DFT results

formula & space group & functional & result \\
\hline
SrMg6In6 & Immm & r2SCAN & absorptive part of the interband relative permittivity at 0.5 eV 139; absorptive part of the interband relative permittivity at 0.75 eV 91; absorptive part of the interband relative permittivity at 1 eV 53; absorptive part of the interband relative permittivity at 1.25 eV 41; absorptive part of the interband relative permittivity at 1.5 eV 35; absorptive part of the interband relative permittivity at 2 eV 28 \\
NbWPd & P4/nmm & r2SCAN & absorptive part of the interband relative permittivity at 0.5 eV 50; absorptive part of the interband relative permittivity at 0.75 eV 35; absorptive part of the interband relative permittivity at 1 eV 28; absorptive part of the interband relative permittivity at 1.25 eV 33; absorptive part of the interband relative permittivity at 1.5 eV 30; absorptive part of the interband relative permittivity at 2 eV 34 \\
Sr$_{2}$GaBiSb & Pmmn, No. 59 & r²SCAN+rVV10 & absorptive part of the interband relative permittivity at 0.5 eV 4.6; absorptive part of the interband relative permittivity at 0.75 eV 3.1; absorptive part of the interband relative permittivity at 1 eV 1.7; absorptive part of the interband relative permittivity at 1.25 eV 2.5; absorptive part of the interband relative permittivity at 1.5 eV 9.4; absorptive part of the interband relative permittivity at 2 eV 11 \\
Sc$_{6}$PtAs$_{2}$Se$_{3}$ & C2/m, No. 12 & r2SCAN & absorptive part of the interband relative permittivity at 0.5 eV 57; absorptive part of the interband relative permittivity at 0.75 eV 23; absorptive part of the interband relative permittivity at 1 eV 15; absorptive part of the interband relative permittivity at 1.25 eV 11; absorptive part of the interband relative permittivity at 1.5 eV 7.3; absorptive part of the interband relative permittivity at 2 eV 6.4 \\
La$_{3}$Ag$_{3}$Ga$_{8}$ & Immm, No. 71 & r2SCAN & absorptive part of the interband relative permittivity at 0.5 eV 49; absorptive part of the interband relative permittivity at 0.75 eV 50; absorptive part of the interband relative permittivity at 1 eV 37; absorptive part of the interband relative permittivity at 1.25 eV 34; absorptive part of the interband relative permittivity at 1.5 eV 38; absorptive part of the interband relative permittivity at 2 eV 28 \\
Nb$_{5}$VRu$_{6}$ & Immm, No. 71 & r2SCAN & absorptive part of the interband relative permittivity at 0.5 eV 63; absorptive part of the interband relative permittivity at 0.75 eV 38; absorptive part of the interband relative permittivity at 1 eV 49; absorptive part of the interband relative permittivity at 1.25 eV 47; absorptive part of the interband relative permittivity at 1.5 eV 41; absorptive part of the interband relative permittivity at 2 eV 39 \\
MgCuSi & P4/nmm, No. 129 & r2SCAN & absorptive part of the interband relative permittivity at 0.5 eV 32; absorptive part of the interband relative permittivity at 0.75 eV 21; absorptive part of the interband relative permittivity at 1 eV 14; absorptive part of the interband relative permittivity at 1.25 eV 16; absorptive part of the interband relative permittivity at 1.5 eV 9.7; absorptive part of the interband relative permittivity at 2 eV 5.3 \\
GdPaRu$_{2}$ & P4/mmm, No. 123 & r2SCAN & absorptive part of the interband relative permittivity at 0.5 eV 87; absorptive part of the interband relative permittivity at 0.75 eV 52; absorptive part of the interband relative permittivity at 1 eV 30; absorptive part of the interband relative permittivity at 1.25 eV 22; absorptive part of the interband relative permittivity at 1.5 eV 21; absorptive part of the interband relative permittivity at 2 eV 21 \\
Ba2LaFe2O7 & I4/mmm & r²SCAN+U & absorptive part of the interband relative permittivity at 0.5 eV 2.1; absorptive part of the interband relative permittivity at 0.75 eV 4.7; absorptive part of the interband relative permittivity at 1 eV 4.0; absorptive part of the interband relative permittivity at 1.25 eV 4.1; absorptive part of the interband relative permittivity at 1.5 eV 2.4; absorptive part of the interband relative permittivity at 2 eV 1.2 \\
Bi$_{5}$S$_{7}$ & C2/m, No. 12 & r²SCAN+rVV10 & absorptive part of the interband relative permittivity at 3 eV 23; absorptive part of the interband relative permittivity at 5 eV 8.0 \\
ScHfSb & I4/mmm, No. 139 & r2SCAN & absorptive part of the interband relative permittivity at 3 eV 13; absorptive part of the interband relative permittivity at 5 eV 9.8 \\
MgAg$_{7}$In$_{2}$Sn$_{2}$ & I4/mmm, No. 139 & r2SCAN & absorptive part of the interband relative permittivity at 0.5 eV 133; absorptive part of the interband relative permittivity at 0.75 eV 112; absorptive part of the interband relative permittivity at 1 eV 71; absorptive part of the interband relative permittivity at 1.25 eV 40; absorptive part of the interband relative permittivity at 1.5 eV 25; absorptive part of the interband relative permittivity at 2 eV 14 \\